Calculated properties

| crystal | symmetry | method | remark | result |
|---|---|---|---|---|
| GeSi grown at 900 °C with 42% Si and Ga doping of 10^19.3 cm⁻³ | - | VASP (PBEsol with hybrid band edges) | - | log10 of the holes per cm³ 19.30; log10 of the solubility per cm³ 20.33; supersaturation -0.509 eV |
| Ni5Cu2 | Immm | r²SCAN | - | largest atomic moment 0.75 μB; magnetisation 0.49 T; size of the spin polarisation at Fermi level 71 %; lead of parallel spins over the best other order 16 meV per magnetic atom |
| WSe2, doped with 10^20.64 cm⁻³ Nb, grown at 1100 °C with anion share 0.7 | - | HSE06 defect energies with mass action | - | log10 of the holes per cm³ 20.64; supersaturation -0.266 eV |
| ThSnBr6 | R-3, No. 148 | r²SCAN+rVV10 | - | volume 35 Å³ per atom |
| TiN electrode on the HfO2/SiO2 bilayer (2.9 nm/0.4 nm) with 1 Pd plus 1 Ru at the contact plane and 1 Al plus 1 Y at the cap plane | - | Tsu-Esaki tunnelling with the PBEsol/HSE06 barrier and PBEsol band mass | - | log10 of the gate leakage -7.50 A/cm² |
| 1.1 µm thick AlAs layer with a doping concentration of 5 × 10¹⁶ cm⁻³ | - | VASP (mBJ) | an upper limit | log10 of the tunnelling current at breakdown -20 A/cm² |
| (10-12)-oriented YPt2Pb surface | P63/mmc, No. 194 | r²SCAN+rVV10 | - | surface energy 1.3 J/m² |
| Si: silicon with 2 Sb added and 1 Si removed, in charge state +1, structure 626d1d | - | r²SCAN | - | energy from the start 0.20 eV |